DFT results

When TiTe₄ (P4/mcc) is calculated with r2SCAN+rVV10, the volume is 29.3 Å³/atom.
When Hf₃Au₄O₈ (R3̄m) is calculated with r²SCAN, the net magnetic moment is 0.00 μB/atom.
We ran r²SCAN on zircon-type VScO₄ and found that its hole self-trapping energy is 0.23 eV and its depth of the self-trapped hole's level is 0.85 eV.
We ran r²SCAN on Pd₄Sc₃Y₄ (Cmc2₁) and found that its shear modulus is 14 GPa and its Young's modulus is 39 GPa.
We ran r²SCAN on O in dilute solid solution in Y₃NaC₂ (P6₃/mmc) and found that its heat of solution of O on C's site is -6.16 eV, its heat of solution of O on C's site at saturation is 0.41 eV and its change of volume by one atom of O on C's site is -9.7 Å³.
We ran r²SCAN on the (100) surface plane of ReTa₂RhBi₁₂O₂₈ (P1) (remark: perhaps lowered by a distortion) and found that its surface energy is 0.74 J/m2.
We ran r2SCAN+rVV10 on the (101) surface plane of CsNO₃ (Pnma) and found that its ionization energy is 5.37 eV.
We ran r²SCAN on the (10-12) surface of Cu3As (P63cm) and found that its surface energy is 0.64 J/m2.
We ran r2SCAN+rVV10 on TlF₃·H₂O (Cm) and found that its formation energy is -1.63 eV/atom.
We ran HSE06 with spin-orbit coupling where it matters, averaged at 300 K on AlCuTe₂ (P2₁/c) (carriers: holes) and found that its mean hole mass in HSE06 is 0.67 mₑ.
When AcInO3 (P63cm) is calculated with r²SCAN, the formation energy is -2.71 eV/atom.
When the (151) surface plane of MoTiB₃ (Cmcm) is calculated with r²SCAN, the work function is 4.32 eV.
We ran r²SCAN on FeSnB₂O₆ (R3̄) and found that its net magnetic moment is 0.00 μB/atom.
When an interstitial N atom (Nᵢ) in Sn₄Ga₅Ti₁₅ (Cmcm) is calculated with r²SCAN, the binding energy of one added N atom is 4.05 eV, the volume that one added N atom takes up is -2.1 Å³ and the change of the cell's net moment with one N atom added is 0.39 μB.
When In₅LaCaSrAs₆ (P3m1) is calculated with r2SCAN+rVV10, the net magnetic moment is 0.00 μB/atom.
We ran r2SCAN+rVV10 on the (011) surface plane of VAgCs₂S₄ (Fddd) and found that its surface energy is 0.15 J/m2.